Computed values

| formula | space group | system | functional | remark | result |
|---|---|---|---|---|---|
| strontium orthostannate | P4$_{2}$/ncm, #138 | Ir-for-Sn substitution, 1 of 4 replaced | optB88-vdW | - | net spin magnetisation per cell 1.001 μ_B; max. atomic spin moment m$_{s}$ 0.605 μ_B |
| delafossite AgInO2 | R-3m | Cd substituting for In, 1 in 7 | DSH | doubtful | net spin magnetisation per cell 0.499 μ_B; max. atomic spin moment m$_{s}$ 0.054 μ_B |
| chalcopyrite zinc silicon phosphide | - | Pt-for-Zn substitution, 25% Pt doping | r2SCAN | doubtful | net spin magnetisation per cell 0.004 μ_B |
| KClF$_{2}$ | R$\bar{3}$m, #166 | Se-for-Cl substitution, 1 of 8 replaced | r2SCAN+D3(BJ)-ATM | - | net spin magnetisation per cell 1 μ_B; max. atomic spin moment m$_{s}$ 0.358 μ_B |
| Ag$_{3}$SbF$_{12}$ | P$\bar{1}$, #2 | neutral F self-interstitial, supercell size: 32 atoms | PBEsol | - | net spin magnetisation per cell 1 μ_B; max. atomic spin moment m$_{s}$ 0.316 μ_B |
| SiP | P-3m1 | neutral P vacancy, 36-atom cell | r2SCAN+rVV10 | doubtful | net spin magnetisation per cell 1 μ_B |
| GaAl4N2P3 | I-4m2 | Pb substituting for Al (site 1 of 2), 1 in 20 | PBEsol | - | net spin magnetisation per cell 0.926 μ_B; max. atomic spin moment m$_{s}$ 0.116 μ_B |
| Rb$_{2}$ScAgF$_{6}$ | R$\bar{3}$, #148 | Mn-for-Sc substitution, 1 of 4 replaced | PBEsol | - | net spin magnetisation per cell 4 μ_B; max. atomic spin moment m$_{s}$ 3.362 μ_B |
| ordered Cd$_{0.5}$Zn$_{0.5}$I$_{2}$ | P$\bar{4}$m2, #115 | Cu-for-Zn substitution, 1 of 4 replaced | r2SCAN+rVV10 | doubtful | net spin magnetisation per cell 0.338 μ_B; max. atomic spin moment m$_{s}$ 0.128 μ_B |
| barium thiosilicate | P2$_{1}$/m, #11 | neutral vacancy on the Ba sublattice (8-fold site), supercell size: 28 atoms | r2SCAN | doubtful | net spin magnetisation per cell 2 μ_B |
| ThFeH$_{6}$ | R$\bar{3}$m, #166 | Y-for-Th substitution, 1 of 4 replaced | LDA | - | net spin magnetisation per cell 0.999 μ_B; max. atomic spin moment m$_{s}$ 0.345 μ_B |
| ordered Ga$_{0.25}$Al$_{0.75}$N | Cc, #9 | Zn-for-Ga substitution, 1 of 4 replaced | PBEsol | doubtful: the moment doesn't fit the electron count, so bands are partly filled on this k-mesh | net spin magnetisation per cell 0.628 μ_B; max. atomic spin moment m$_{s}$ 0.127 μ_B |
| Cu2ZnSiSe4 | Pmn21 | Ge substituting for Cu, 1 in 8 | LDA | doubtful | net spin magnetisation per cell 0.114 μ_B; max. atomic spin moment m$_{s}$ 0.044 μ_B |
| HfZrSn$_{2}$Se$_{8}$ | P$\bar{3}$m1, #164 | As-for-Se substitution (site 2 of 4), 1 of 24 replaced | vdW-DF2 | doubtful: the moment doesn't fit the electron count, so bands are partly filled on this k-mesh | net spin magnetisation per cell 0.750 μ_B; max. atomic spin moment m$_{s}$ 0.105 μ_B |
| NaGaBr4 | Pnma | Te substituting for Br (site 1 of 3), 1 in 16 | r2SCAN | - | net spin magnetisation per cell 1 μ_B; max. atomic spin moment m$_{s}$ 0.459 μ_B |
| ScInO3 | R3 | neutral In vacancy (site 2 of 2), 40-atom cell | r2SCAN+rVV10 | - | net spin magnetisation per cell 3 μ_B; max. atomic spin moment m$_{s}$ 0.750 μ_B |